According to PBEsol on r²SCAN geometries, one impact of a neutral 25 eV He atom on pristine tungsten (100) surface (incident along the normal, on a line that passes 1.87 Å from W at the top and 0.60 Å from W 1.5 Å below the top, slab at 0 K, at the moment of the greatest force on the projectile) (remark: not checked against measurements; one trajectory, not a mean) has a potential energy referenced to the undisturbed surface and a distant projectile of 17.01 eV.

According to r²SCAN+rVV10 on r²SCAN geometries, one impact of a neutral 5 eV H atom on pristine Si(100) in the p(2×2) asymmetric-dimer structure (incident along the normal, on a line that passes 1.79 Å from Si at the top and 0.84 Å from Si 1.4 Å below the top, slab at 0 K, at the moment of the greatest force on the projectile) (remark: not checked against measurements; one trajectory, not a mean) has a potential energy referenced to the undisturbed surface and a distant projectile of 4.47 eV.